Calculated properties

Ca1 I6 Sr2 [C2/m] by HSE06+D3 => lattice constant a 19.73 Å, lattice constant b 4.702 Å, lattice constant c 9.032 Å, density 3.923 g/cm³, mean distance to the nearest neighbour 3.212 Å, β of the conventional cell 99.34 °
Al2 Au1 Ca1 Pd1 [Fmm2] by PBEsol => lattice constant a 5.827 Å, lattice constant b 5.833 Å, lattice constant c 11.36 Å, density 6.837 g/cm³, mean distance to the nearest neighbour 2.648 Å, mean distance from Pd to its 5 nearest neighbours 2.533 Å
Mo4 S5 Se1 Te2 [Pm] by r2SCAN+D3(BJ) => lattice constant a 5.638 Å, lattice constant b 3.275 Å, lattice constant c 13.04 Å
Ca1 La1 Ru2 Sn2 [P4mm], Ga substituting for Sn (Ga_Sn) (site 2 of 2), site fraction 1/8 by r2SCAN => lattice constant a 4.582 Å, lattice constant c 6.945 Å, mean distance from the doped site to its 4 nearest neighbours 2.529 Å, change in volume per atom -1.016 %